Relaxed structures from a DFT study of an O vacancy holding one H in amorphous In-Sb oxide (In:Sb = 5:1)

They can include metastable forms and reference structures, such as a clean host or a free molecule. Learned potentials proposed many of the starting structures, and made any amorphous part.

A periodic cell (In50O100Sb10), relaxed in r2SCAN:
160
Lattice="12.7614 0 0 0 12.7614 0 0 0 12.7614" pbc="T T T"
O 12.495 6.28 0.048
O 2.88 11.785 0.235
O 9.142 11.238 0.359
O 9.238 1.469 0.65
In 5.01 2.351 0.607
In 7.536 12.675 0.845
O 3.99 9.413 0.904
In 1.272 0.523 1.123
O 2.815 2.226 1.143
Sb 1.454 6.285 1.061
O 12.054 11.864 1.075
In 4.819 5.945 1.193
In 8.356 9.559 1.19
O 12.355 1.811 1.372
O 10.53 4.455 1.402
O 7.802 5.317 1.363
In 11.362 7.545 1.409
In 8.622 3.348 1.534
O 5.468 0.426 1.584
O 1.463 9.749 1.587
In 4.604 11.313 1.649
O 6.646 2.675 1.882
In 10.732 0.537 1.953
O 1.015 4.587 1.962
O 3.053 6.952 1.956
O 9.29 7.773 2.102
O 0.446 7.266 2.435
O 6.024 7.306 2.383
O 6.676 10.48 2.384
In 11.977 3.534 2.61
O 4.19 4.561 2.71
O 11.364 9.275 2.653
O 8.356 0.126 2.768
In 0.04 10.771 2.84
In 2.478 3.325 2.901
In 2.652 8.777 3.038
O 1.411 12.414 3.024
O 10.202 2.314 3.115
In 7.809 6.317 3.164
O 9.053 10.349 3.185
In 5.761 1.664 3.485
O 4.158 10.237 3.518
In 5.81 8.883 3.698
O 3.558 1.651 3.92
O 0.616 2.683 3.933
Sb 9.918 8.769 3.865
Sb 7.624 11.504 3.909
O 11.497 12.177 3.875
O 10.838 7.13 4.248
O 5.988 12.539 4.323
O 7.634 2.368 4.383
O 8.148 8.002 4.432
O 0.951 9.306 4.448
O 6.333 5.496 4.539
In 0.439 0.716 4.582
O 8.819 4.854 4.62
O 12.494 5.251 4.579
In 4.216 5.471 4.591
In 0.19 7.302 4.595
O 3.186 7.4 4.641
In 9.458 1.44 4.845
O 5.323 3.093 5.135
O 2.728 3.998 5.112
O 6.798 10.227 5.131
Sb 7.168 3.959 5.32
O 8.675 12.257 5.383
O 10.546 9.628 5.457
In 10.575 5.525 5.715
O 5.57 8.033 5.651
In 4.858 11.399 5.706
O 11.372 1.181 5.8
Sb 3.552 2.256 5.787
In 0.644 3.849 5.83
In 11.134 11.649 6.025
O 3.453 9.898 6.209
O 0.633 12.079 6.172
O 1.623 1.884 6.328
In 7.513 8.258 6.427
O 4.066 0.493 6.518
Sb 3.799 7.946 6.504
In 1.311 10.093 6.481
O 8.991 2.422 6.741
O 4.104 6.022 6.704
O 11.505 3.99 6.785
O 12.166 7.133 6.783
O 9.379 6.823 6.887
O 1.818 7.984 6.947
O 6.966 4.133 7.19
In 10.649 8.593 7.383
O 8.667 9.722 7.43
In 7.814 11.826 7.386
O 4.003 2.966 7.537
O 12.089 10.161 7.483
In 10.865 2.183 7.599
O 1.309 5.018 7.56
O 5.776 11.085 7.575
O 9.954 12.485 7.565
O 6.819 0.992 7.713
In 1.273 0.385 7.97
Sb 0.729 6.882 8.244
Sb 7.778 2.636 8.296
In 3.446 4.823 8.296
O 4.424 8.383 8.311
O 7.258 7.498 8.359
O 2.068 10.898 8.424
In 4.795 1.222 8.557
O 12.53 2.208 8.84
In 8.784 6.05 8.861
In 4.141 10.382 8.914
O 8.946 4.038 8.997
O 2.768 0.949 9.233
O 2.4 6.727 9.198
In 0.497 4.055 9.408
O 9.852 7.881 9.384
O 0.081 8.335 9.405
O 12.534 12.498 9.399
O 9.001 1.493 9.454
O 6.246 2.723 9.516
O 12.275 5.882 9.485
In 8.231 9.218 9.46
In 10.3 12.076 9.498
In 0.277 10.424 9.552
O 8.241 11.336 9.553
In 5.706 7.289 9.694
O 4.797 5.441 9.775
O 4.81 12.219 9.911
O 2.476 4.119 10.064
O 6.245 9.414 10.206
O 10.96 10.301 10.315
O 7.368 6.047 10.598
In 6.62 11.734 10.732
In 11.431 7.568 10.816
In 12.291 1.434 10.907
In 6.272 4.241 10.918
O 3.564 9.828 11.022
In 3.153 0.107 11.137
In 3.1 6.322 11.057
O 10.66 2.838 11.206
O 10.495 0.269 11.345
Sb 9.055 1.8 11.433
O 4.149 1.916 11.541
O 0.293 3.516 11.478
O 10.119 6.039 11.532
O 7.423 0.682 11.645
O 0.729 10.411 11.635
O 1.341 1.015 11.817
In 2.348 3.105 11.938
O 4.891 7.117 11.902
O 8.033 3.385 11.97
In 11.356 4.501 12.25
In 5.498 9.089 12.21
In 11.131 10.79 12.341
In 8.307 6.41 12.438
O 1.917 7.774 12.353
O 7.537 8.349 12.524
O 10.919 8.691 12.519
Sb 2.306 9.762 12.556
O 5.195 4.338 12.663
O 2.598 5.164 12.689
O 6.165 11.093 12.651

A periodic cell (HIn50O99Sb10, charge +1), relaxed in r2SCAN:
160
Lattice="12.7614 0 0 0 12.7614 0 0 0 12.7614" pbc="T T T"
O 5.161 4.171 0.068
O 6.918 10.899 0.094
O 2.576 11.91 0.239
O 9.319 1.587 0.628
In 4.848 2.093 0.565
O 9.583 11.454 0.639
O 4.076 9.785 0.743
In 7.726 0.002 0.925
In 8.867 9.522 0.857
In 1.154 0.684 1.024
Sb 1.454 6.347 0.983
O 2.687 2.317 1.075
O 12.278 11.95 1.059
In 4.799 5.875 1.248
O 12.271 1.938 1.381
O 10.806 5.055 1.431
O 7.79 5.114 1.529
In 11.25 7.278 1.481
O 6.72 1.962 1.574
O 1.648 9.843 1.691
O 4.854 0.353 1.833
In 8.467 3.158 1.826
In 10.761 0.509 1.873
O 1.038 4.669 1.906
O 3.049 6.95 1.941
In 3.552 11.59 2.146
O 9.247 7.689 2.168
O 0.439 7.323 2.38
O 6.014 7.352 2.389
H 6.654 11.476 2.404
In 11.963 3.719 2.643
O 11.267 9.281 2.619
O 4.223 4.535 2.793
In 0.042 10.732 2.797
O 8.69 0.214 2.9
In 2.461 3.37 2.887
O 10.187 2.564 3.041
O 8.658 10.157 3.006
O 1.602 12.393 2.951
In 2.607 8.644 3.139
In 7.811 6.319 3.225
In 5.613 1.641 3.438
O 4.102 10.15 3.586
Sb 9.799 8.796 3.836
O 11.614 12.207 3.771
O 0.611 2.706 3.889
In 5.66 8.663 3.95
Sb 7.588 11.606 3.877
O 3.447 1.673 3.952
O 7.611 2.627 3.951
O 10.749 7.17 4.301
In 0.498 0.729 4.523
O 12.428 5.238 4.524
O 8.1 7.975 4.54
O 0.949 9.246 4.458
O 6.142 0.009 4.582
O 6.345 5.47 4.601
In 0.05 7.31 4.561
In 9.371 1.468 4.659
O 8.82 4.916 4.71
In 4.263 5.404 4.719
O 3.559 7.479 4.67
O 6.623 10.264 4.906
O 5.367 2.988 5.141
O 2.727 4.005 5.148
Sb 7.228 3.91 5.359
O 10.463 9.712 5.389
O 8.703 12.175 5.395
O 11.243 1.195 5.663
In 4.904 11.426 5.731
Sb 3.537 2.239 5.82
In 0.615 3.845 5.804
In 10.54 5.538 5.783
O 5.686 8.071 5.98
In 11.081 11.715 5.968
O 0.586 12.082 6.095
O 1.582 1.885 6.316
O 3.514 9.889 6.316
O 4.01 0.457 6.513
O 8.725 2.52 6.478
In 1.305 10.086 6.466
In 7.65 8.05 6.592
O 11.465 3.944 6.741
O 12.17 7.194 6.729
Sb 3.867 7.954 6.692
O 4.094 6.021 6.812
O 9.427 6.832 7.027
O 1.863 7.968 6.965
O 6.805 4.165 7.198
In 10.648 8.651 7.38
In 7.815 11.874 7.427
In 10.686 2.164 7.497
O 4.017 2.949 7.545
O 1.261 5.05 7.487
O 8.656 9.721 7.454
O 12.054 10.205 7.452
O 5.815 11.086 7.586
O 9.965 12.628 7.584
O 6.796 1.033 7.726
In 1.218 0.382 7.924
Sb 0.695 6.875 8.218
Sb 7.688 2.719 8.276
O 2.012 10.903 8.326
In 3.43 4.794 8.371
O 4.379 8.402 8.549
In 4.803 1.218 8.609
O 7.343 7.484 8.582
O 12.392 2.191 8.75
O 9.036 4.065 8.74
In 4.121 10.501 8.867
O 2.803 0.763 9.137
In 8.952 6.057 9.147
In 0.398 4.051 9.284
O 2.3 6.588 9.255
O 8.94 1.602 9.409
O 12.174 5.893 9.38
O 9.918 7.975 9.44
O 0.112 8.342 9.409
O 12.553 12.476 9.405
O 6.189 2.778 9.526
In 8.248 9.254 9.511
In 10.335 12.074 9.496
In 0.326 10.423 9.553
O 8.267 11.362 9.572
O 2.385 3.782 9.832
O 4.7 5.505 9.936
In 5.787 7.311 9.904
O 4.948 12.235 9.967
O 10.987 10.314 10.359
O 6.3 9.41 10.485
O 7.33 5.925 10.702
In 12.239 1.529 10.82
O 3.163 10.411 10.848
In 11.457 7.668 10.884
In 6.683 11.663 10.881
In 6.131 4.183 11.019
In 3.142 6.591 11.088
In 3.063 12.746 11.051
O 10.627 2.959 11.204
O 10.473 0.381 11.272
Sb 9.037 1.895 11.411
O 0.277 3.615 11.399
O 10.09 6.032 11.399
O 4.081 1.83 11.46
O 7.478 0.676 11.686
O 1.289 1.1 11.69
O 0.589 10.243 11.705
In 2.327 3.133 11.81
O 8 3.468 11.927
O 4.953 7.19 12.073
In 11.42 4.59 12.229
In 11.36 10.828 12.345
O 2.042 7.931 12.359
In 8.333 6.097 12.524
Sb 2.321 9.904 12.546
O 2.58 5.252 12.557
O 12.576 6.476 12.609
O 7.726 8.128 12.633
In 5.809 9.042 12.629
O 10.773 8.715 12.666

A periodic cell (HIn50O99Sb10, charge +1), relaxed in HSE06:
160
Lattice="12.7614 0 0 0 12.7614 0 0 0 12.7614" pbc="T T T"
O 5.204 4.185 0.083
O 6.781 10.973 0.052
O 2.55 11.916 0.22
O 9.509 11.345 0.534
O 9.326 1.563 0.636
In 4.841 2.104 0.58
O 4.045 9.798 0.697
In 8.911 9.433 0.877
In 7.779 12.708 0.891
In 1.151 0.691 1.008
Sb 1.462 6.342 0.99
O 12.205 11.984 1.049
O 2.677 2.34 1.071
In 4.775 5.879 1.249
O 12.312 1.964 1.434
O 10.884 5.067 1.468
In 11.284 7.27 1.477
O 6.702 1.923 1.599
O 7.876 5.089 1.556
O 1.617 9.856 1.665
In 8.439 3.106 1.842
O 4.769 0.385 1.859
In 10.79 0.592 1.927
O 1.062 4.684 1.93
O 3.047 6.979 1.919
In 3.536 11.571 2.109
O 9.29 7.661 2.188
O 0.458 7.32 2.388
O 5.995 7.295 2.437
H 6.668 11.465 2.377
O 11.273 9.272 2.631
In 11.982 3.734 2.68
O 4.177 4.568 2.803
In 0.018 10.755 2.756
O 8.711 0.174 2.881
In 2.457 3.363 2.893
O 1.584 12.399 2.917
O 8.669 10.132 3.01
O 10.184 2.544 3.058
In 2.557 8.645 3.121
In 7.797 6.31 3.234
In 5.582 1.594 3.448
O 4.061 10.111 3.519
Sb 9.81 8.785 3.844
O 11.638 12.215 3.776
O 0.615 2.715 3.925
In 5.592 8.652 3.937
Sb 7.588 11.581 3.854
O 3.414 1.688 3.979
O 7.62 2.585 3.989
O 10.758 7.18 4.345
In 0.523 0.725 4.516
O 12.442 5.25 4.537
O 8.131 7.951 4.543
O 0.945 9.223 4.466
O 6.314 5.434 4.59
In 0.047 7.308 4.575
O 6.134 12.731 4.556
In 9.364 1.439 4.686
O 8.784 4.905 4.735
In 4.234 5.434 4.716
O 3.547 7.495 4.671
O 6.589 10.245 4.847
O 5.364 2.947 5.128
O 2.736 4.013 5.176
Sb 7.191 3.893 5.336
O 10.453 9.722 5.384
O 8.666 12.166 5.378
O 11.241 1.16 5.67
Sb 3.532 2.252 5.832
In 0.629 3.867 5.821
In 10.522 5.531 5.776
In 4.929 11.434 5.754
O 5.684 8.057 5.963
In 11.116 11.701 5.976
O 0.621 12.073 6.075
O 1.593 1.887 6.337
O 3.528 9.895 6.287
O 4.032 0.479 6.511
O 8.781 2.473 6.536
In 1.316 10.073 6.453
In 7.646 8.04 6.574
O 11.464 3.944 6.695
Sb 3.873 7.969 6.69
O 4.074 6.041 6.815
O 12.193 7.211 6.754
O 9.435 6.834 7.026
O 1.885 7.988 6.994
O 6.82 4.106 7.169
In 10.649 8.648 7.363
O 8.652 9.693 7.436
O 12.068 10.189 7.425
In 7.829 11.874 7.42
In 10.721 2.169 7.472
O 4.02 2.966 7.545
O 1.252 5.07 7.511
O 5.832 11.083 7.584
O 9.959 12.569 7.57
O 6.815 1.026 7.753
In 1.276 0.338 7.9
Sb 0.707 6.898 8.234
Sb 7.715 2.707 8.279
O 2.015 10.9 8.309
In 3.431 4.81 8.382
O 4.391 8.427 8.532
In 4.817 1.234 8.598
O 7.324 7.471 8.561
O 12.343 2.261 8.782
O 8.991 4.095 8.765
In 4.116 10.512 8.869
O 2.824 0.764 9.132
In 8.912 6.074 9.123
In 0.409 4.082 9.314
O 2.302 6.602 9.271
O 12.564 12.5 9.344
O 8.965 1.627 9.423
O 12.2 5.92 9.401
O 0.108 8.357 9.417
O 6.207 2.792 9.516
O 9.897 7.966 9.451
In 8.239 9.254 9.475
In 0.308 10.441 9.536
In 10.326 12.094 9.491
O 8.264 11.352 9.554
O 2.389 3.806 9.846
O 4.707 5.516 9.939
In 5.787 7.314 9.905
O 4.951 12.241 9.947
O 10.996 10.349 10.338
O 6.337 9.385 10.476
O 7.335 5.938 10.72
In 12.24 1.544 10.797
O 3.146 10.442 10.835
In 11.454 7.642 10.873
In 6.689 11.694 10.851
In 3.066 -0.001 11.047
In 6.147 4.186 11.015
In 3.141 6.608 11.098
O 10.489 0.397 11.254
O 10.639 2.956 11.272
Sb 9.052 1.9 11.417
O 0.28 3.63 11.412
O 4.071 1.831 11.487
O 10.104 6.04 11.475
O 7.528 0.669 11.677
O 1.275 1.111 11.682
O 0.581 10.28 11.689
In 2.32 3.136 11.813
O 7.996 3.446 11.928
O 4.942 7.224 12.055
In 11.434 4.592 12.265
O 2.037 7.95 12.349
In 11.339 10.829 12.327
In 8.323 6.094 12.54
Sb 2.299 9.914 12.523
O 2.595 5.268 12.565
O 12.608 6.47 12.621
In 5.794 9.084 12.591
O 7.673 8.109 12.725
O 10.805 8.697 12.658

A periodic cell (In50O100Sb10), relaxed in HSE06:
160
Lattice="12.7614 0 0 0 12.7614 0 0 0 12.7614" pbc="T T T"
O 12.462 6.275 0.126
O 2.907 11.812 0.189
O 9.136 11.217 0.358
In 4.958 2.351 0.643
O 9.211 1.473 0.658
In 7.527 12.642 0.826
O 3.993 9.449 0.868
In 1.291 0.574 1.103
O 2.791 2.281 1.131
Sb 1.437 6.275 1.073
O 12.001 11.854 1.098
In 4.834 5.957 1.221
In 8.35 9.56 1.214
O 12.351 1.804 1.282
O 7.802 5.383 1.329
In 8.5 3.39 1.367
O 10.472 4.31 1.401
In 11.412 7.646 1.413
O 5.463 0.42 1.565
O 1.492 9.826 1.602
In 4.615 11.307 1.655
In 10.733 0.549 1.917
O 6.595 2.708 1.901
O 3.049 6.958 1.915
O 1.016 4.588 1.966
O 9.332 7.809 2.106
O 0.491 7.317 2.438
O 6.024 7.295 2.426
O 6.658 10.45 2.375
In 11.979 3.45 2.563
O 8.286 0.094 2.745
O 4.161 4.609 2.732
O 11.385 9.312 2.7
In 2.486 3.344 2.917
In 0.057 10.817 2.854
In 2.623 8.757 3.026
O 1.373 12.497 2.998
O 10.374 2.142 3.231
In 7.814 6.32 3.163
O 9.024 10.34 3.203
In 5.803 1.636 3.497
O 4.132 10.197 3.478
In 5.766 8.872 3.716
O 3.578 1.688 3.911
O 0.619 2.702 3.933
Sb 9.921 8.784 3.872
Sb 7.581 11.486 3.896
O 11.547 12.13 3.976
O 10.856 7.157 4.24
O 5.928 12.495 4.281
O 7.701 2.357 4.37
O 8.176 7.983 4.43
O 6.343 5.459 4.533
O 0.979 9.31 4.472
In 0.414 0.739 4.614
O 8.822 4.869 4.609
O 12.564 5.333 4.61
In 4.235 5.484 4.619
In 0.19 7.352 4.605
O 3.217 7.403 4.649
In 9.493 1.364 4.903
O 5.375 3.041 5.131
O 2.764 4.003 5.115
O 6.755 10.211 5.107
Sb 7.196 3.932 5.29
O 8.575 12.261 5.37
O 10.515 9.622 5.475
In 10.592 5.557 5.665
O 5.579 7.996 5.667
In 4.864 11.396 5.735
Sb 3.573 2.265 5.774
In 0.684 3.9 5.813
O 11.394 1.128 5.926
In 11.207 11.616 6.076
O 3.482 9.876 6.201
O 0.713 12.081 6.186
O 1.644 1.913 6.321
In 7.529 8.171 6.41
O 4.092 0.507 6.487
Sb 3.807 7.932 6.513
In 1.352 10.089 6.504
O 11.515 4.018 6.685
O 4.082 6.014 6.739
O 9.003 2.333 6.773
O 12.174 7.189 6.801
O 9.403 6.805 6.885
O 1.85 7.985 6.995
O 7.026 4.094 7.154
In 10.636 8.599 7.376
O 8.613 9.656 7.415
In 7.804 11.779 7.381
O 4.038 2.973 7.51
O 12.119 10.141 7.475
O 9.893 12.301 7.548
In 10.877 2.313 7.603
O 1.284 5.056 7.559
O 5.762 11.093 7.598
O 6.827 0.972 7.767
In 1.268 0.413 7.953
Sb 0.714 6.899 8.25
Sb 7.792 2.619 8.301
In 3.418 4.802 8.342
O 7.258 7.417 8.333
O 4.403 8.361 8.325
O 2.082 10.852 8.441
In 4.803 1.205 8.512
In 8.8 6.018 8.839
O 12.477 2.272 8.874
O 9.027 4.013 8.912
In 4.128 10.36 8.945
O 2.808 0.878 9.178
O 2.321 6.626 9.279
In 0.485 4.102 9.427
O 9.829 7.88 9.379
O 0.101 8.345 9.433
In 8.195 9.188 9.426
O 12.537 12.53 9.361
O 8.99 1.486 9.474
O 6.261 2.771 9.497
O 12.236 5.906 9.458
In 10.297 12.088 9.485
In 0.288 10.447 9.557
O 8.236 11.287 9.568
In 5.714 7.25 9.657
O 4.718 5.474 9.847
O 2.446 3.858 9.932
O 4.808 12.195 9.935
O 6.241 9.328 10.194
O 10.996 10.342 10.313
O 7.358 5.995 10.578
In 6.628 11.746 10.715
In 11.411 7.585 10.794
In 12.287 1.476 10.907
In 6.191 4.239 10.935
O 3.55 9.708 11.012
In 3.16 0.174 11.118
In 3.094 6.611 11.131
O 10.637 2.841 11.244
O 10.502 0.28 11.33
Sb 9.06 1.777 11.435
O 0.268 3.57 11.489
O 7.448 0.659 11.643
O 4.15 1.954 11.558
O 10.12 6.063 11.557
O 0.766 10.477 11.629
O 1.342 1.054 11.796
In 2.343 3.166 11.904
O 8.002 3.352 11.943
O 4.928 7.118 11.987
In 5.511 9.097 12.201
In 11.33 4.513 12.276
In 11.112 10.812 12.331
In 8.29 6.451 12.393
O 1.856 7.85 12.404
O 7.543 8.366 12.542
O 10.975 8.719 12.495
O 2.521 5.238 12.576
Sb 2.312 9.82 12.564
O 6.182 11.086 12.621
O 5.188 4.335 12.711

A periodic cell (HIn50O99Sb10, net moment 1 μB), relaxed in r2SCAN:
160
Lattice="12.7614 0 0 0 12.7614 0 0 0 12.7614" pbc="T T T"
O 9.159 11.111 0.196
O 6.204 11.32 0.189
O 2.705 11.803 0.277
In 4.931 2.081 0.502
O 9.377 1.603 0.621
O 4.011 9.502 0.638
In 7.784 12.709 0.85
In 8.93 9.205 0.883
Sb 1.522 6.349 1.032
In 1.298 0.601 1.12
O 2.737 2.314 1.071
O 12.067 11.928 1.061
In 4.758 5.775 1.198
O 12.424 1.99 1.405
O 7.904 4.989 1.534
O 10.886 4.984 1.524
In 11.313 7.18 1.487
O 6.768 1.895 1.561
O 1.511 9.744 1.609
In 4.421 11.345 1.575
H 6.512 9.37 1.794
O 4.683 0.524 1.89
In 8.507 3.062 1.938
In 10.883 0.674 1.958
O 1.135 4.671 1.981
O 3.109 6.984 1.958
O 9.314 7.55 2.222
O 0.458 7.279 2.412
O 5.951 6.972 2.518
O 11.258 9.263 2.578
In 12.07 3.755 2.73
O 8.781 0.164 2.775
O 4.282 4.44 2.788
In 12.751 10.76 2.803
In 2.505 3.314 2.914
O 8.751 10.127 2.955
O 1.361 12.424 3.011
O 10.284 2.512 3.105
In 2.68 8.784 3.081
In 7.82 6.164 3.253
In 5.604 1.652 3.433
O 4.3 10.159 3.397
In 5.969 8.772 3.592
Sb 9.851 8.744 3.84
Sb 7.708 11.595 3.853
O 11.492 12.244 3.874
O 3.44 1.672 4.01
O 7.665 2.55 3.967
O 0.65 2.723 3.975
O 10.88 7.193 4.345
O 0.934 9.329 4.422
O 6.092 12.645 4.386
O 8.106 7.928 4.478
In 0.444 0.746 4.579
O 12.517 5.25 4.563
In 4.28 5.521 4.612
In 0.232 7.305 4.59
In 9.463 1.447 4.729
O 8.87 4.831 4.728
O 6.368 5.347 4.671
O 3.142 7.395 4.68
O 6.79 10.236 4.939
O 5.467 2.816 5.235
O 2.821 4.033 5.195
Sb 7.266 3.818 5.416
O 10.394 9.715 5.401
O 8.704 12.258 5.37
O 5.561 8.076 5.631
In 4.9 11.394 5.622
O 11.263 1.266 5.838
In 10.588 5.582 5.762
Sb 3.57 2.245 5.857
In 0.686 3.868 5.857
In 11.062 11.71 6.027
O 3.443 9.937 6.165
O 0.533 12.118 6.154
O 1.614 1.913 6.372
In 1.259 10.128 6.431
O 4.057 0.453 6.54
O 8.691 2.505 6.472
Sb 3.809 7.997 6.539
In 7.477 8.272 6.483
O 4.143 6.087 6.743
O 11.518 4.036 6.785
O 12.172 7.158 6.781
O 9.346 6.871 6.913
O 1.821 8.041 6.977
O 6.821 4.141 7.261
In 10.608 8.618 7.352
O 12.029 10.168 7.446
In 7.779 11.831 7.432
O 8.648 9.736 7.475
O 5.794 11.014 7.481
In 10.688 2.343 7.615
O 4.008 2.963 7.603
O 1.326 5.058 7.55
O 9.876 12.52 7.585
O 6.792 0.989 7.746
In 1.171 0.418 7.948
Sb 7.69 2.66 8.288
In 3.462 4.865 8.287
Sb 0.724 6.914 8.255
O 1.964 10.933 8.304
O 4.445 8.475 8.37
O 7.259 7.585 8.463
In 4.763 1.203 8.619
O 9.1 4.016 8.671
O 12.458 2.218 8.798
In 4.039 10.507 8.775
In 8.782 6.05 8.866
O 2.729 0.845 9.186
O 2.399 6.754 9.198
O 9.034 1.596 9.38
In 0.498 4.05 9.364
O 9.881 7.842 9.42
O 0.068 8.343 9.444
O 12.486 12.474 9.403
O 12.289 5.881 9.466
In 0.245 10.418 9.535
In 10.241 12.091 9.517
O 6.214 2.693 9.557
In 8.319 9.248 9.559
O 8.172 11.359 9.592
O 4.768 5.531 9.811
In 5.76 7.379 9.854
O 4.889 12.188 9.874
O 2.492 4.097 10.014
O 10.863 10.283 10.31
O 7.376 5.916 10.539
O 6.398 9.397 10.612
O 3.082 10.384 10.808
In 12.282 1.448 10.859
In 6.123 4.223 10.901
In 11.438 7.516 10.873
In 6.594 11.673 10.899
In 3.029 12.661 11.04
In 3.122 6.4 11.054
O 10.697 2.928 11.2
O 10.475 0.351 11.309
O 4.087 1.747 11.435
Sb 9.082 1.91 11.41
O 0.351 3.504 11.435
O 7.532 0.696 11.632
O 10.212 5.92 11.56
O 0.516 10.302 11.688
O 1.304 0.98 11.771
O 8.038 3.517 11.808
In 2.376 3.065 11.857
O 4.963 7.108 11.979
In 11.524 4.475 12.345
O 2.013 7.85 12.298
In 11.225 10.777 12.321
In 8.356 5.826 12.416
Sb 2.232 9.833 12.515
O 7.764 7.888 12.595
O 5.242 4.129 12.747
O 2.705 5.208 12.684
O 12.66 6.349 12.656
O 10.838 8.611 12.657
In 5.894 8.881 12.698

A periodic cell (HIn50O99Sb10, net moment 1 μB), relaxed in HSE06:
160
Lattice="12.7614 0 0 0 12.7614 0 0 0 12.7614" pbc="T T T"
O 5.257 4.134 0.017
O 9.168 11.075 0.185
O 6.223 11.377 0.179
O 2.702 11.826 0.273
In 4.905 2.088 0.531
O 9.374 1.604 0.613
O 4.032 9.55 0.55
In 7.82 12.694 0.829
In 8.92 9.184 0.882
Sb 1.517 6.351 1.03
In 1.306 0.622 1.118
O 2.717 2.347 1.072
O 12.031 11.922 1.073
In 4.746 5.781 1.216
O 12.426 1.973 1.445
O 7.976 4.96 1.547
O 10.942 4.998 1.519
In 11.325 7.19 1.472
In 4.452 11.345 1.546
O 6.741 1.875 1.582
O 1.538 9.772 1.62
H 6.53 9.375 1.73
O 4.628 0.527 1.901
O 3.098 7.005 1.934
In 10.877 0.675 1.971
In 8.485 3.014 1.959
O 1.14 4.684 1.982
O 9.347 7.554 2.23
O 0.458 7.285 2.399
O 5.987 6.988 2.49
O 11.284 9.262 2.62
O 8.794 0.145 2.748
In 12.072 3.742 2.721
O 4.234 4.492 2.808
In 12.753 10.778 2.794
In 2.494 3.331 2.922
O 8.742 10.106 2.955
O 1.329 12.451 3.001
O 10.274 2.496 3.123
In 2.672 8.775 3.09
In 7.828 6.157 3.241
O 4.311 10.101 3.318
In 5.578 1.612 3.445
In 5.951 8.748 3.613
Sb 9.846 8.753 3.838
Sb 7.675 11.589 3.819
O 11.503 12.252 3.905
O 3.419 1.703 4.017
O 7.667 2.525 3.986
O 0.636 2.737 3.995
O 10.857 7.209 4.377
O 0.95 9.303 4.434
O 6.056 12.624 4.39
O 8.116 7.911 4.471
In 0.441 0.754 4.585
O 6.359 5.322 4.645
O 12.523 5.277 4.563
In 0.188 7.322 4.57
O 8.846 4.834 4.741
In 4.275 5.512 4.654
O 3.207 7.407 4.688
In 9.462 1.42 4.751
O 6.763 10.231 4.901
O 5.455 2.812 5.212
O 2.819 4.037 5.215
O 8.652 12.258 5.338
Sb 7.255 3.804 5.398
O 10.371 9.718 5.402
In 10.572 5.588 5.748
O 5.587 8.061 5.668
In 4.915 11.398 5.658
O 11.231 1.243 5.896
Sb 3.56 2.256 5.86
In 0.692 3.901 5.855
In 11.085 11.697 6.036
O 3.463 9.926 6.134
O 0.56 12.114 6.143
O 1.615 1.923 6.378
In 1.273 10.112 6.432
O 4.06 0.472 6.526
O 8.696 2.5 6.481
In 7.507 8.19 6.481
Sb 3.828 8.001 6.551
O 11.516 4.057 6.739
O 4.131 6.093 6.775
O 12.188 7.193 6.79
O 9.36 6.862 6.934
O 1.857 8.046 7.01
O 6.818 4.108 7.23
In 10.607 8.628 7.338
O 12.043 10.157 7.427
In 7.778 11.803 7.424
O 8.612 9.685 7.462
O 5.785 11.039 7.507
In 10.682 2.415 7.616
O 4.019 2.966 7.591
O 1.313 5.081 7.551
O 9.842 12.389 7.578
O 6.808 0.982 7.763
In 1.198 0.401 7.929
Sb 7.691 2.658 8.277
In 3.451 4.856 8.315
Sb 0.725 6.928 8.256
O 1.973 10.912 8.29
O 4.437 8.484 8.384
O 7.251 7.537 8.467
In 4.776 1.19 8.589
O 9.085 4.033 8.64
O 12.415 2.272 8.813
In 4.032 10.51 8.811
In 8.792 6.051 8.892
O 2.76 0.797 9.161
O 2.364 6.704 9.24
O 9.048 1.629 9.361
In 0.497 4.077 9.372
O 12.283 5.9 9.449
O 9.864 7.861 9.427
O 12.507 12.492 9.366
O 6.218 2.713 9.537
O 0.079 8.352 9.45
In 8.274 9.227 9.527
In 0.261 10.432 9.543
In 10.244 12.079 9.512
O 8.173 11.323 9.598
O 4.737 5.532 9.852
In 5.767 7.349 9.862
O 4.903 12.191 9.89
O 2.479 3.983 9.959
O 10.92 10.312 10.317
O 7.369 5.888 10.549
O 6.405 9.36 10.626
In 12.282 1.467 10.832
O 3.037 10.427 10.796
In 6.106 4.207 10.915
In 11.428 7.532 10.859
In 6.608 11.678 10.897
In 3.031 12.689 11.043
In 3.127 6.498 11.086
O 10.699 2.936 11.233
O 10.479 0.378 11.269
Sb 9.094 1.914 11.4
O 0.348 3.53 11.439
O 4.074 1.759 11.469
O 7.579 0.685 11.614
O 10.217 5.932 11.562
O 0.522 10.319 11.703
O 1.288 0.999 11.767
In 2.366 3.081 11.849
O 8.035 3.504 11.782
O 4.971 7.106 11.997
In 11.533 4.5 12.337
O 2.014 7.894 12.314
In 11.23 10.759 12.332
In 8.362 5.796 12.414
Sb 2.233 9.869 12.521
O 2.684 5.239 12.649
O 7.781 7.844 12.612
O 12.676 6.37 12.652
O 10.844 8.607 12.657
In 5.915 8.85 12.709
